First-principles data

Calculations on the reaction O-H* + Hf(NMe2)4 → O-Hf(NMe2)3* + HNMe2 (Hf(NMe2)4 = tetrakis(dimethylamido)hafnium) on a-HfO₂ with a surface OH coverage of 6.7 per nm² (lateral cell area 1.19 nm², under 10 Pa of gas) with transition-state theory on rev-vdW-DF2//r2SCAN+rVV10 (remark: this method missed its lab check on sticking probabilities; a lower path may exist; one patch of a glass that a learned potential made; with estimated vibrations) yield a base-10 logarithm of the reverse rate coefficient in s⁻¹ at 250 °C of 3.3 and a log10 of the reactive uptake coefficient at 250 °C of 0.0.

With DFT-LDA, we obtain for polar orthorhombic (Pca21) Hf0.5Zr0.5O2 with Er on 12.5% of the cation sites and compensating vacancies on 3.12% of the O sites (stress-free, one quasi-random Hf14Zr14Er4O62 cell) (remark: not checked against measurements) an a lattice parameter of 5.192 Å, a cell length b of 5.032 Å and a lattice constant c of 5.073 Å.

Calculations on the reaction Ga(CH3)3(g) → Ga(CH3)2* + CH3* (dissociative adsorption; the two halves go to the two atoms of one dimer) at whichever two nearby dimer atoms give the lowest path (bare Ge and bare Ge) on clean Ge(001)-2x1 (surface supercell of 2.56 nm²) with HSE06-D3(BJ)//r2SCAN+rVV10 (remark: not checked against measurements) yield an energy change on going from the separated reactants to the product of -2.22 eV.

Calculations on an isolated neutral He–Mn atom pair (state: lowest found, energy reference: free atoms) with scalar-relativistic CCSD(T) (remark: not checked against measurements) yield an interatomic potential at 1.2 Å of 6.235 eV, an interatomic potential at 1.3 Å of 4.352 eV, an interatomic potential at 1.4 Å of 3.146 eV, an interatomic potential at 1.5 Å of 2.356 eV, an interatomic potential at 1.6 Å of 1.823 eV and an interatomic potential at 1.8 Å of 1.166 eV.

With r2SCAN + a Boltzmann size-effect model, we obtain for C15 ZrMo₂ ((001) surface orientation, [110] transport direction, no grain boundaries, purely diffuse surface scattering) (remark: not checked against measurements; its bulk resistivity comes from a calculation that missed its lab check) an electrical resistivity as a 5 nm thin film at 295 K of 24.1 μΩ cm, an electrical resistivity as a 10 nm thin film at 295 K of 18.8 μΩ cm and an electrical resistivity as a 20 nm thin film at 295 K of 15.8 μΩ cm.

Calculations on bis(ethylcyclopentadienyl)ruthenium adsorbed on a full inhibitor layer of pivalic acid (bound by tBuCOOH → C5H9O2* + ½ H2; 3.8 per nm²) on clean Ru(0001) (supercell area of 1.57 nm²) with transition-state theory on optB88-vdW//r2SCAN+rVV10 (remark: not checked against measurements; with estimated vibrations) yield an Arrhenius E_des for intact molecular desorption at 250 °C of 0.74 eV, a log10 of the rate constant for non-dissociative desorption in s⁻¹ at 150 °C of 9.4, a log10 of the rate constant for non-dissociative desorption in s⁻¹ at 250 °C of 11.1 and a log10 of the rate constant for non-dissociative desorption in s⁻¹ at 350 °C of 12.2.

With rev-vdW-DF2, we obtain for Ni(CO)₄* → Ni(CO)₃* + CO* on Ni/Si-terminated NiSi(111) with 5.2 Si/nm² preadsorbed (A = 1.16 nm²) (remark: this method puts whole depositions too far uphill; the surface itself rearranges; an adsorbed state may be short-lived) an energy of reaction with all species adsorbed separately of -0.91 eV.

With rev-vdW-DF2, we obtain for the CH₂CHCCH₂* + O* → CH₂CHCCH* + OH* step on the (211) surface of Rh (remark: this method missed its lab check) an activation barrier from reactants adsorbed at infinite separation of 0.93 eV.

Calculations on the gas-phase dissociation Ni(CO)(CNMe) → Ni(CO) + CNMe (CNMe: methyl isocyanide) with r2SCAN-D4//ωB97X-D3(BJ) (remark: not checked against measurements) yield a BDE at 0 K of 2.35 eV.

With ωB97M-V//ωB97X-D3(BJ), we obtain for the gas-phase ion-pair formation e⁻ + Mg(tBu)Cl → Mg(tBu)⁺ + Cl⁻ + e⁻ (remark: not checked against measurements) a thermodynamic threshold energy at 0 K of 7.45 eV.

Calculations on an In atom (with a share of the trapped electrons; neighbours O at 2.08, 2.16 and 2.18 Å; nearest metal Ga at 2.69 Å; 3.93 Å from the defect) at interstitial H (charge -1; as a hydroxyl; nearest metals In at 2.4 Å, In at 2.5 Å, In at 2.9 Å, Ga at 2.9 Å and Ga at 3.3 Å) in amorphous In-Ga-Zn-O (In:Ga:Zn = 3:1:1) with LAK ΔSCF on r2SCAN geometries (remark: not checked against measurements; a learned potential made the glass; metals trap two of the electrons, and in HSE06 such forms are almost never as stable as charge +1; without the cell's charged background, about 0.2 eV higher per unit of positive charge) yield an EB(In 3d) − ⟨EB(In 3d, defect-free film)⟩ of -0.53 eV.

Calculations on an N atom (bonded to 2 C) of intact adsorbed 1,2,4-triazole on TiN(100) (clean surface) (surface concentration Γ = 0.86 nm⁻²) with RPBE ΔSCF on r2SCAN+rVV10 geometries (remark: not checked against measurements; a charge-transfer final state, so the main line may lie higher) yield a core-level N 1s binding-energy shift (relative to N bonded to 2 C in gaseous triazole, after adding the adsorbate-free surface's work function) of -2.62 eV.